{"compound": "Mo3VSe8", "space_group": "P-6m2", "method": "rev-vdW-DF2", "net magnetic moment μ [μB per atom]": 0.07}
{"compound": "C16H6F4N2O2", "space_group": "P2_1/c", "system": "pressure: 2 GPa", "method": "r²SCAN+D3(BJ)", "lowest ω_opt(Γ) (< 0 if imaginary) [1/cm]": 52.77}